Computed values

formula & symmetry & case & method & result \\
\hline
Zr3RhSi3Ge2 & P-62m & on the lattice of Zr3RhGa3Ge2 & r2SCAN & mean NN distance 2.638 Å; average Si-site bond length (12 nearest neighbors) 2.896 Å \\
AlSiTe3 & P-31m & on the lattice of InSiTe3 & r²SCAN+rVV10 & mean NN distance 2.563 Å; average Al-site bond length (6 nearest neighbors) 2.888 Å \\
ordered Ga$_{0.5}$Al$_{0.5}$As & C2/m & on the lattice of GaAlP2 & r2SCAN & mean NN distance 2.373 Å; average As-site bond length (4 nearest neighbors) 2.375 Å \\
Cu$_2$Al$_7$ & P-31m & on the lattice of Ag2Al7 & r2SCAN & mean NN distance 2.746 Å; average Cu-site bond length (12 nearest neighbors) 2.816 Å \\
LiAuCl$_2$ & I-42d & on the lattice of LiAgCl2 & r2SCAN & mean NN distance 2.421 Å; average Au-site bond length (4 nearest neighbors) 2.589 Å \\
Hg4SSe3 & R3m & on the lattice of Cd4SSe3 & r2SCAN & mean NN distance 2.613 Å; average Hg-site bond length (4 nearest neighbors) 2.629 Å \\
BaAu$_2$P$_4$ & Immm & on the lattice of BaNi2P4 & r2SCAN & mean NN distance 2.305 Å; average Au-site bond length (4 nearest neighbors) 2.302 Å \\
BaAuO2 & P63/mmc & +3.38% shear strain between [0001] and [11-20] & r2SCAN & mean NN distance 2.102 Å; smallest first-neighbour distance of gold 1.911 Å; distance from gold to the furthest atom in its first coordination sphere 1.911 Å \\
Ba$_2$SrAs$_2$ & P-3m1 & +1.5% biaxial strain in the (0001) plane, other dimensions held & HSE06 & mean NN distance 3.314 Å; smallest first-neighbour distance of arsenic 3.264 Å; distance from arsenic to the furthest atom in its first coordination sphere 3.602 Å \\
Cs$_2$RbRhF$_6$ & R-3 & +0.75% shear strain between [11-20] and [0001] & PBEsol & mean NN distance 2.276 Å; smallest first-neighbour distance of rubidium 2.613 Å; distance from rubidium to the furthest atom in its first coordination sphere 2.636 Å \\
LaAg$_2$Pt$_3$ & Cmmm & on the lattice of LaRh2Pt3 & r2SCAN & mean NN distance 2.715 Å; average Ag-site bond length (8 nearest neighbors) 2.685 Å \\
KRb3Ag4Se4 & I4mm & +3.6% shear strain between [001] and [110] & HSE06 & mean NN distance 3.005 Å; smallest first-neighbour distance of potassium 3.370 Å; distance from potassium to the furthest atom in its first coordination sphere 3.468 Å \\
ZrPd2 & I4/mmm & on the lattice of TiPd2 & r2SCAN & mean NN distance 2.699 Å; average Zr-site bond length (14 nearest neighbors) 2.886 Å \\
IrAl & P3m1 & on the lattice of NiAl & r2SCAN & mean NN distance 2.434 Å; average Ir-site bond length (12 nearest neighbors) 2.623 Å \\
Sr$_2$CaSe$_3$ & P-3m1 & on the lattice of Sr2CaS3 & r2SCAN & mean NN distance 2.950 Å; average Se-site bond length (6 nearest neighbors) 2.968 Å \\
Ca$_2$IrCdC & P4/mmm & on the lattice of Ca2IrAgC & r2SCAN & mean NN distance 2.432 Å; average Cd-site bond length (22 nearest neighbors) 3.665 Å \\
Tl$_2$ZrF$_6$ & P-3m1 & +3% biaxial strain in the (0001) plane, other dimensions held & r2SCAN & mean NN distance 2.191 Å; smallest first-neighbour distance of fluorine 2.023 Å; distance from fluorine to the furthest atom in its first coordination sphere 2.023 Å \\
TiAs & P6$_3$/mmc & +4.5% uniaxial strain along [11-20], other dimensions held & r2SCAN & mean NN distance 2.578 Å; smallest first-neighbour distance of titanium 2.552 Å; distance from titanium to the furthest atom in its first coordination sphere 2.689 Å \\
HfTaNb$_2$C$_2$ & P3m1 & on the lattice of TiTaNb2C2 & r2SCAN & mean NN distance 2.183 Å; average Hf-site bond length (3 nearest neighbors) 2.242 Å \\
Hf$_2$ZrSnSe$_8$ & P3m1 & +1.2% shear strain between [11-20] and [0001] & r²SCAN+D3(BJ) & mean NN distance 2.682 Å; smallest first-neighbour distance of tin 2.696 Å; distance from tin to the furthest atom in its first coordination sphere 2.701 Å \\
YVO4 & I41/amd & +3% shear strain between [001] and [100] & HSE06 & mean NN distance 1.794 Å; smallest first-neighbour distance of yttrium 2.299 Å; distance from yttrium to the furthest atom in its first coordination sphere 2.461 Å \\
Pd$_4$Ni & I4/mmm & +2% uniaxial strain along [110], other dimensions held & PBEsol & mean NN distance 2.635 Å; smallest first-neighbour distance of nickel 2.562 Å; distance from nickel to the furthest atom in its first coordination sphere 2.744 Å \\
PdSnBi$_2$ & Cmmm & on the lattice of PdSnSb2 & r2SCAN & mean NN distance 2.747 Å; average Bi-site bond length (7 nearest neighbors) 3.018 Å \\
zinc blende GaN & - & -3% biaxial strain in the (110) plane, other dimensions held & r2SCAN & mean NN distance 1.907 Å; smallest first-neighbour distance of gallium 1.907 Å; distance from gallium to the furthest atom in its first coordination sphere 1.918 Å \\
TaPt$_8$ & I4/mmm & +1.6% uniaxial strain along [100], other dimensions held & r2SCAN & mean NN distance 2.754 Å; smallest first-neighbour distance of platinum 2.727 Å; distance from platinum to the furthest atom in its first coordination sphere 2.921 Å \\
TiIrCoAl & F-43m & on the lattice of HfIrCoAl & r2SCAN & mean NN distance 2.680 Å; average Ti-site bond length (8 nearest neighbors) 2.680 Å \\
ZnAl$_2$O$_4$ spinel & - & -1.5% biaxial strain in the (001) plane, other dimensions held & r2SCAN & mean NN distance 1.896 Å; smallest first-neighbour distance of aluminum 1.891 Å; distance from aluminum to the furthest atom in its first coordination sphere 1.903 Å \\
Zn$_3$S$_2$Te & I-4m2 & +3.6% biaxial strain in the (001) plane, other dimensions held & HSE06 & mean NN distance 2.481 Å; smallest first-neighbour distance of tellurium 2.655 Å; distance from tellurium to the furthest atom in its first coordination sphere 2.655 Å \\
La3CuSnSe7 & P63 & -4.5% uniaxial strain along [11-20], other dimensions held & r2SCAN & mean NN distance 2.562 Å; smallest first-neighbour distance of tin 2.485 Å; distance from tin to the furthest atom in its first coordination sphere 2.542 Å \\
Pb$_2$GeSi$_2$ & R-3m & on the lattice of Sn2GeSi2 & r2SCAN & mean NN distance 2.474 Å; average Pb-site bond length (4 nearest neighbors) 2.722 Å \\
ordered Hg$_{0.25}$Cd$_{0.75}$Se$_{0.75}$Te$_{0.25}$ & P3m1 & on the lattice of HgZn3Se3Te & r2SCAN & mean NN distance 2.537 Å; average Cd-site bond length (4 nearest neighbors) 2.535 Å \\
zinc blende BeSe & F-43m & +3% biaxial strain in the (001) plane, other dimensions held & r2SCAN & mean NN distance 2.282 Å; smallest first-neighbour distance of beryllium 2.282 Å; distance from beryllium to the furthest atom in its first coordination sphere 2.282 Å \\